Computed values

Calculations on NbRhSi (Pnma) with r2SCAN meta-GGA (remark: metallic, and in good metals electrons carry most of the heat) yield a Pugh ratio (K/G) of 1.92, a longitudinal sound velocity vL of 6.92 km s⁻¹, a S-wave velocity VS of 3.84 km s⁻¹, an average sound speed v_avg of 4.27 km s⁻¹, a Debye characteristic temperature of 520 K and a minimum phonon thermal conductivity of 1.4 W/(m·K).